{"formula": "AuBi2Cs5", "sg": "R-3m, rhombohedral", "case": "197Au Mössbauer spectrum", "xc": "r2SCAN+rVV10", "gold quadrupole splitting Δ [mm/s]": -4.65, "zz component of the Au electric-field-gradient tensor in its principal axis system [×10²¹ V/m²]": -43.8, "η_Q(Au)": 0.00}
{"formula": "HfAuZn2", "sg": "P4/mmm", "case": "197Au Mössbauer spectrum", "xc": "r2SCAN meta-GGA", "gold quadrupole splitting Δ [mm/s]": 0.80, "zz component of the Au electric-field-gradient tensor in its principal axis system [×10²¹ V/m²]": 7.52, "η_Q(Au)": 0.00}
{"formula": "Ni2Rh2IrPt2", "sg": "C2/m", "case": "193Ir Mössbauer spectrum", "xc": "r2SCAN meta-GGA", "iridium quadrupole splitting Δ [mm/s]": -0.52, "zz component of the Ir electric-field-gradient tensor in its principal axis system [×10²¹ V/m²]": -3.05, "η_Q(Ir)": 0.84}
{"formula": "Ge4Ir2La3Pd2", "sg": "Immm, orthorhombic", "case": "193Ir Mössbauer spectrum", "xc": "r2SCAN meta-GGA", "iridium quadrupole splitting Δ [mm/s]": -0.31, "zz component of the Ir electric-field-gradient tensor in its principal axis system [×10²¹ V/m²]": -1.96, "η_Q(Ir)": 0.28}
{"formula": "Au2Co3La8", "sg": "C2/m, monoclinic", "case": "197Au Mössbauer spectrum", "xc": "r2SCAN meta-GGA", "gold quadrupole splitting Δ [mm/s]": 0.78, "zz component of the Au electric-field-gradient tensor in its principal axis system [×10²¹ V/m²]": 7.16, "η_Q(Au)": 0.41}
{"formula": "AgBaF6Ir", "sg": "P312, trigonal", "case": "193Ir Mössbauer spectrum", "xc": "r2SCAN meta-GGA", "iridium quadrupole splitting Δ [mm/s]": -0.32, "zz component of the Ir electric-field-gradient tensor in its principal axis system [×10²¹ V/m²]": -2.06, "η_Q(Ir)": 0.00}
{"formula": "Ir2La5", "sg": "C2/c, monoclinic", "case": "193Ir Mössbauer spectrum", "xc": "r2SCAN meta-GGA", "iridium quadrupole splitting Δ [mm/s]": 4.56, "zz component of the Ir electric-field-gradient tensor in its principal axis system [×10²¹ V/m²]": 28.0, "η_Q(Ir)": 0.59}
{"formula": "AuCa2Sn2Zn", "sg": "P-6m2, hexagonal", "case": "197Au Mössbauer spectrum", "xc": "r2SCAN meta-GGA", "gold quadrupole splitting Δ [mm/s]": 3.36, "zz component of the Au electric-field-gradient tensor in its principal axis system [×10²¹ V/m²]": 31.7, "η_Q(Au)": 0.00}
{"formula": "AuS2Sc", "sg": "P2/c, monoclinic", "case": "197Au Mössbauer spectrum", "xc": "r2SCAN meta-GGA", "gold quadrupole splitting Δ [mm/s]": -4.47, "zz component of the Au electric-field-gradient tensor in its principal axis system [×10²¹ V/m²]": -42.2, "η_Q(Au)": 0.05}
{"formula": "Cu2FeIrO4", "sg": "P-3m1, trigonal", "case": "193Ir Mössbauer spectrum", "xc": "r2SCAN meta-GGA", "iridium quadrupole splitting Δ [mm/s]": 0.78, "zz component of the Ir electric-field-gradient tensor in its principal axis system [×10²¹ V/m²]": 5.07, "η_Q(Ir)": 0.06}
{"formula": "AuIn4IrY2", "sg": "Amm2, orthorhombic", "case": "197Au Mössbauer spectrum", "xc": "r2SCAN meta-GGA", "gold quadrupole splitting Δ [mm/s]": 1.52, "zz component of the Au electric-field-gradient tensor in its principal axis system [×10²¹ V/m²]": 13.7, "η_Q(Au)": 0.54}
{"formula": "AuF", "sg": "P21/m", "case": "197Au Mössbauer spectrum", "xc": "r2SCAN+rVV10", "gold quadrupole splitting Δ [mm/s]": 0.41, "zz component of the Au electric-field-gradient tensor in its principal axis system [×10²¹ V/m²]": 3.89, "η_Q(Au)": 0.11}